With r²SCAN ΔSCF on r²SCAN+rVV10 geometries, we obtain for an F atom (bonded to 3 Hf of the surface) of reacted F2 (split into 2 × F (on Hf)) on fluorinated (001) surface of monoclinic HfO2 with a bridging F coverage of 7.6 nm⁻² (surface coverage 0.95 nm⁻²) (remark: its lab check passed, but had no case like this; one of several forms of this termination; the surface is metastable, as it has a lower form; other products may be lower) a F 1s BE (vs. E_vac of the adsorbate-free surface, one-point calibration to experiment) of 691.54 eV.
Calculations on an F atom (in CF2; bonded to C; one of 2 alike) of reacted CF2 (inserted into a surface Si-O bond) on F/a-SiO2 at 4.1 F atoms nm⁻² (surface coverage 0.69 nm⁻²) with r²SCAN ΔSCF on r²SCAN+rVV10 geometries (remark: its lab check passed, but had no case like this; one small patch, and a learned potential made the glass; the surface is metastable, as it has a lower form; other products may be lower) yield a F 1s BE (vs. E_vac of the adsorbate-free surface, one-point calibration to experiment) of 692.86 eV.
Calculations on an F atom (bonded to Mo, and to Ga of the surface; F-Mo 2.11 Å, F-surface Ga 2.04 Å; one of 2 alike) of intact adsorbed MoF6 on clean (10-10) surface of GaN (surface coverage 1.01 nm⁻²) with PBEsol ΔSCF on r²SCAN+rVV10 geometries (remark: its lab check passed, but had no case like this) yield a F 1s BE (vs. E_vac of the adsorbate-free surface, one-point calibration to experiment) of 689.54 eV.
With r²SCAN ΔSCF on r²SCAN+rVV10 geometries, we obtain for an F atom (in C5H2F5O2; bonded to C, and to Al of the surface) of reacted hexafluoroacetylacetone (enol) (split into C5H2F5O2 (on Al and N) and F (on Al)) on bare AlN(10-10) (coverage 1.08 per nm²) (remark: its lab check passed, but had no case like this; other products may be lower) a F 1s BE (vs. E_vac of the adsorbate-free surface, one-point calibration to experiment) of 693.13 eV.
Calculations on an F atom (in C4F6; bonded to C; F-C 1.31 Å; one of 3 alike) of reacted hexafluorobutadiene (inserted into a surface Ge-Si bond) on Si0.5Ge0.5(100), with OH on each dimer's Si and H on its Ge, on alternate sides of the row (coverage 0.82 per nm²) with r²SCAN ΔSCF on r²SCAN+rVV10 geometries (remark: its lab check passed, but had no case like this; one random arrangement of the alloy; other products may be lower; less sure, as electrons probably drifted into a level that the hole pulls down) yield a F 1s BE (vs. E_vac of the adsorbate-free surface, one-point calibration to experiment) of 693.02 eV.